DFT results

K3InH2F4 in C2/m
functional: HSE06
average distance from the In site to its 6 nearest neighbors: 2.068 Å

Ag2 Al1 In1 O4 in P2/m, no. 10
functional: HSE06
average distance from the In site to its 6 nearest neighbors: 2.150 Å

F10 Ge1 In2 Pb1 in C2, no. 5
functional: PBEsol
average distance from the In site to its 6 nearest neighbors: 2.087 Å

ordered Ga0.25In0.75N in C2/m, no. 12
functional: r²SCAN
average distance from the In site to its 6 nearest neighbors: 2.310 Å

ScInN2 in Cm
functional: r²SCAN
average distance from the In site to its 6 nearest neighbors: 2.313 Å

Sn3In2Se3Te3 in C2/m
functional: r²SCAN
average distance from the In site to its 6 nearest neighbors: 2.981 Å

Ba2LuInAu2Te6 in C2/m
functional: PBEsol
average distance from the In site to its 6 nearest neighbors: 2.987 Å

In4SbTe3S in Cm
functional: r²SCAN
average distance from the In site to its 6 nearest neighbors: 3.007 Å